First-principles data

Formula; System; Method; Remark; Result
a Si vacancy near the interface of SiO2 on Si0.75Ge0.25(110) strained to Si; 0.8 Å into the Si0.75Ge0.25 from interface 1, at a site bonded to 1 O + 3 Si; HSE06 hybrid DFT; one site in one model; "net spin magnetic moment in charge state -2 0.00 μB; minimum cross-vacancy O-Si distance, q = -2 1.64 angstrom"
a Si vacancy near the interface of pseudomorphic Si0.5Ge0.5 on Si(001); 7.5 Å into the Si from interface 1, at a site bonded to 4 Si; HSE06 hybrid DFT; one site in one model; "net spin magnetic moment in charge state -2 0.00 μB; smallest Si-Si interatomic distance across the vacant site (charge state -2) 2.62 angstrom"
Ta-on-Hf substitutional defect near the amorphous HfO₂/amorphous SiO₂ heterointerface; 0.1 Å into the amorphous HfO2 from interface 2, at a site bonded to 7 O; HSE06 hybrid DFT; one site in one model; "net spin magnetic moment in charge state 0 1 μB; distance from the Ta atom to its nearest bonded neighbor, O, in the 0 charge state 1.910 angstrom; IAO atomic charge of Ta for the defect in charge state 0 1.62 e; highest Hirshfeld atomic spin density, on Ta, q = 0 0.78 μB"
N-on-O substitutional defect near the amorphous Al₂O₃/amorphous InGa₃Zn₂O₈ heterointerface; 1.8 Å into the amorphous Al2O3 from interface 1, at a site bonded to 2 Al + 1 Ga; HSE06 hybrid DFT; one site in one model; "net spin magnetic moment in charge state +2 1 μB; distance from the N atom to its nearest bonded neighbor, O, in the +2 charge state 1.335 angstrom; IAO atomic charge of N for the defect in charge state +2 -0.30 e; highest Hirshfeld atomic spin density, on N, q = +2 0.60 μB"
interstitial C defect in the near-interface region of a SiO₂/4H-SiC(11̄00) stack; 1.0 Å into the amorphous SiO2 from interface 2, bonded to 1 C + 3 Si at charge +2, bonded to 1 C + 2 Si at charge -2; HSE06 hybrid DFT; one site in one model; "net spin magnetic moment in charge state +1 1 μB; distance from the C atom to its nearest bonded neighbor, O, in the +1 charge state 1.232 angstrom; IAO atomic charge of C for the defect in charge state +1 0.36 e; highest Hirshfeld atomic spin density, on C, q = +1 0.54 μB"
interstitial In near the interface of amorphous Al2O3 on amorphous InGaZn4O7; 1.6 Å into the amorphous InGaZn4O7 from interface 2, bonded to 5 O at charge +3, bonded to 4 O + 1 Zn at charge +1; HSE06 hybrid DFT; "one site in one model; the defect moves or rebonds away from this site"; "net spin magnetic moment in charge state +1 0.00 μB; distance from the In atom to its nearest bonded neighbor, O, in the +1 charge state 2.119 angstrom; IAO atomic charge of In for the defect in charge state +1 0.55 e"
SiO₂/Si(110) interface with a nearby oxygen vacancy; 2.4 Å into the amorphous SiO2 from interface 1, at a site bonded to 2 Si; HSE06 hybrid DFT; one site in one model; "net spin magnetic moment in charge state 0 0.00 μB; smallest Si-Si interatomic distance across the vacant site (charge state 0) 2.43 angstrom"
one Se atom on suspended graphene containing a double vacancy with its 4 rim C atoms replaced by O; at the transition state for passing through; r2SCAN+rVV10; bonds of the sheet break open; net spin magnetic moment μs 0.00 μB